Computed values

optPBE-vdW run on IrY3 in No. 62, (010) face, 4.6 Å thick finished: density of states N(E) averaged over approximately EF ± 0.2 eV = 0.737 states/eV per atom
AM05 run on NiLi2O2, slab model of the (0001) surface, around 10 angstroms thick, outermost lithium swapped out for silver finished: density of states N(E) averaged over approximately EF ± 0.2 eV = 0.596 states/eV per atom, spin polarisation in the vicinity of the Fermi level = 45.63 %, maximum site-projected spin moment = 1.179 μB
DFT (LDA) run on NiPdLaSb2 in No. 129, (100) face, 4.6 Å thick finished: density of states N(E) averaged over approximately EF ± 0.2 eV = 0.574 states/eV per atom
mBEEF run on Ir5Cr in No. 65 finished: density of states N(E) averaged over approximately EF ± 0.2 eV = 0.734 states/eV per atom, spin polarisation in the vicinity of the Fermi level = 20.63 %, maximum site-projected spin moment = 2.101 μB
DFT-r2SCAN run on Au3Ca2Sr in No. 123, (110) face, 5.1 Å thick (remark: doubtful) finished: density of states N(E) averaged over approximately EF ± 0.2 eV = 0.754 states/eV per atom
DFT-r2SCAN run on CuPd2Sc3 in No. 164, (10-10) face, 4.0 Å thick finished: density of states N(E) averaged over approximately EF ± 0.2 eV = 0.898 states/eV per atom
WC run on Hf2ZrC2N in P-3m1 finished: density of states N(E) averaged over approximately EF ± 0.2 eV = 0.165 states/eV per atom
DFT-r2SCAN run on AlInScY in No. 216 finished: density of states N(E) averaged over approximately EF ± 0.2 eV = 0.430 states/eV per atom